{"compound": "CrIr3", "space_group": "Pm-3m", "system": "-0.75% biaxial strain parallel to (110)", "method": "r2SCAN", "density of states within about 0.2 eV of the Fermi energy [states/eV per atom]": 0.651, "avg. Fermi velocity vF [10⁵ m/s]": 6.046, "DOS spin polarization near EF [%]": 41.61, "maximum local spin moment [μB]": 2.362, "total energy per atom referenced to zero strain [meV per atom]": 3.546, "mean in-plane stress σ∥ (positive = tensile) [GPa]": -5.615}
{"compound": "Al2SSe2", "space_group": "Cc", "system": "-1% biaxial strain in the (010) plane", "method": "DD-r2SCANH", "calculated lowest direct band-gap energy E_dir [eV]": 4.473}
{"compound": "LiCl3", "space_group": "R-3m", "method": "HSE06", "calculated bandgap energy [eV]": 3.38}
{"compound": "Ni5Ag", "space_group": "P4/mmm", "system": "constrained to the Ni5Cu lattice", "method": "EAM (force field)", "minimum optical phonon frequency ω_min at the Γ point (imaginary modes negative) [1/cm]": 92.58}
{"compound": "InGa3AlN5", "space_group": "R3m", "method": "r2SCAN", "ρ [g/cc]": 5.834, "mean nearest-neighbour distance [Å]": 1.943, "lattice constant a [Å]": 3.227, "lattice parameter c [Å]": 39.87, "average nearest-neighbor distance at the 4-coordinate N site [Å]": 1.984}
{"compound": "CaMg5La4", "space_group": "P2/m", "method": "HSE06", "density of states within about 0.4 eV of the Fermi energy [states/eV per atom]": 0.775}
{"compound": "KAgF2", "space_group": "P6_3/mmc", "system": "+3% biaxial strain parallel to (11-20)", "method": "PBEsol", "average volume per atom [Å³/atom]": 16.5}
{"compound": "Ag2Sb", "space_group": "Fm-3m", "method": "OFR2", "ΔEf [eV per atom]": 0.12}
{"compound": "HfRhPt", "space_group": "P6_3/mmc", "method": "PET-MAD-S 1.6 (machine-learned potential)", "compression modulus [GPa]": 198}
{"compound": "CuAgSn", "space_group": "R-3m", "method": "HSE06", "density of states within about 0.2 eV of the Fermi energy [states/eV per atom]": 0.227}
{"compound": "CdHg3ZnSe5", "space_group": "Imm2", "system": "P = 2 GPa", "method": "Stillinger-Weber (force field)", "average volume per atom [Å³/atom]": 26.0}
{"compound": "Pb2SnZnTe4", "space_group": "Pm", "method": "HSE06", "calculated lowest direct band-gap energy E_dir [eV]": 1.546}
{"compound": "La2Ni2AsP", "space_group": "P-6m2", "method": "PBEsol", "remark": "without LO-TO splitting", "highest phonon wavenumber at q = 0 (without LO–TO splitting) [1/cm]": 284}
{"compound": "Au5Ag", "space_group": "P4/mmm", "method": "MACE-MPA-0 (machine-learned potential)", "average volume per atom [Å³/atom]": 18.0}
{"compound": "β-cristobalite SiO2", "space_group": "I-42d", "system": "+1.6% biaxial strain parallel to (001), zero out-of-plane strain", "method": "PBEsol", "total energy per atom referenced to zero strain [meV per atom]": 0.894, "mean in-plane stress σ∥ (positive = tensile) [GPa]": 0.735}
{"compound": "CsRb2Bi3Te2SSe3", "space_group": "Cm", "method": "PBEsol", "highest Γ-point phonon frequency of the simulation cell [1/cm]": 194.5, "ΔH_mix relative to Cs3Bi3Te2SSe3 (Cm) and Rb3Bi3Te2SSe3 (Cm) [meV per atom]": 1.423}
{"compound": "W2IrRh", "space_group": "Pmm2", "method": "PET-OMat-S (machine-learned potential)", "G_VRH [GPa]": 151.4, "Hill-averaged Young's modulus [GPa]": 387.7, "Poisson's ratio νH in the Hill approximation": 0.281, "polycrystalline P-wave velocity [km/s]": 5.211, "shear sound speed (polycrystalline) [km/s]": 2.878, "Debye temperature from elastic wave velocities [K]": 386.7}
{"compound": "ScGaN2", "space_group": "R-3m", "system": "uniaxial strain ∥ [11-20]: +1.6%", "method": "PBEsol", "calculated bandgap energy [eV]": 1.39}
{"compound": "BaBi2Se4", "space_group": "R-3m", "method": "vdW-DF3-opt1", "harmonic average of the effective mass of holes over crystal directions [m0]": 0.303}
{"compound": "Ti10CdIn", "space_group": "C2/m", "method": "r2SCAN", "average bond length from In to its 12 closest atoms [Å]": 2.956, "average bond length from Cd to its 12 closest atoms [Å]": 2.954}
{"compound": "TiIr5P", "space_group": "P4/mmm", "method": "HSE06", "remark": "without LO-TO splitting", "highest phonon wavenumber at q = 0 (without LO–TO splitting) [1/cm]": 378}
{"compound": "Sr2PtCo3", "space_group": "R-3m", "method": "HSE06", "minimum optical phonon frequency ω_min at the Γ point (imaginary modes negative) [1/cm]": 59.19}
{"compound": "Cu2ZrP2", "space_group": "P-3m1", "method": "WC", "average volume per atom [Å³/atom]": 15.2}
{"compound": "Sr2Co6AlGa3", "space_group": "P-6m2", "method": "r2SCAN", "ρ [g/cc]": 6.513, "mean nearest-neighbour distance [Å]": 2.575, "lattice constant a [Å]": 5.460, "lattice parameter c [Å]": 7.556, "average bond length from Ga to its 6 closest atoms [Å]": 2.460, "average bond length from Al to its 6 closest atoms [Å]": 2.461}
{"compound": "K3In2Br5", "space_group": "I4/mmm", "system": "[110]–[001] shear strain: +1.12%", "method": "r2SCAN", "calculated lowest direct band-gap energy E_dir [eV]": 2.067}
{"compound": "InGaZnO4", "space_group": "R3m", "method": "r2SCAN", "average volume per atom [Å³/atom]": 11.6}
{"compound": "Mo2WAl", "space_group": "P4/mmm", "method": "r2SCAN", "ρ [g/cc]": 10.78, "mean nearest-neighbour distance [Å]": 2.720, "lattice constant a [Å]": 3.275, "lattice parameter c [Å]": 5.784, "average nearest-neighbor distance at the 14-coordinate Mo site [Å]": 2.909}
{"compound": "BiNO2F6", "space_group": "Cmmm", "system": "at 1.5 GPa", "method": "SevenNet-l3i5+D3(BJ) (machine-learned potential)", "average volume per atom [Å³/atom]": 13.9}
{"compound": "Ta2PtPd", "space_group": "Cmmm", "system": "+1.5% biaxial strain in the (001) plane, other dimensions held", "method": "HSE06", "remark": "without LO-TO splitting", "highest phonon wavenumber at q = 0 (without LO–TO splitting) [1/cm]": 191}
{"compound": "V4MgC2Sb", "space_group": "P-6m2", "method": "HSE06", "calculated bandgap energy [eV]": 0.00}
{"compound": "SrYSi", "space_group": "I4/mmm", "system": "constrained to the SrYGa lattice", "method": "HSE06", "density of states within about 0.2 eV of the Fermi energy [states/eV per atom]": 0.569}
{"compound": "Mg4S2SeTe", "space_group": "Amm2", "method": "SCAN", "calculated lowest direct band-gap energy E_dir [eV]": 2.187}